Compound; Space group; Case; Method; Work function [eV]
VW₅Mo₆ (001) surface; Immm, no. 71; 6.6 Å film; HISS; 4.95
SrRhSn (100) surface; P4/nmm, no. 129; 13.4 Å film; MS-PBEl; 2.99
Rh₅Zn₄Si (101) surface; P4/mmm, no. 123; 8.7 Å film; r2SCAN; 4.15
Ag₂In₃Sn₂ (100) surface; C2/m, no. 12; 8.3 Å film; r2SCAN; 4.05
Mg2Pd3Sn; P-3m1; (10-10) surface, 7.8 Å film; r2SCAN; 3.84
SrCa₂Mg₂Ga₂ (112̄0) surface; R3̄m, no. 166; 12.1 Å film; HSE06; 3.40
Au4Zn; R-3m; (0001) surface, 11.4 Å film; HSE06; 5.14
Ba₂ScO₄ (100) surface; I4/mmm, no. 139; 6.2 Å film; HSE03; 4.86
Pd₃Sb₂ (010) surface; Ibam, no. 72; 5.4 Å film; PBEsol; 4.35
Co2NiSi3; -; (11-20) film, about 8 Å thick ({110} on the underlying cubic axes), with Ir for the outermost Co; LDA; 4.93
Ba₂Cu₆P₃ (101̄0) surface; P6̄2m, no. 189; 13.3 Å film; PBEsol; 2.63
CoNbGe₂ (100) surface; P4/nmm, no. 129; 12.9 Å film; BEEF-vdW; 4.61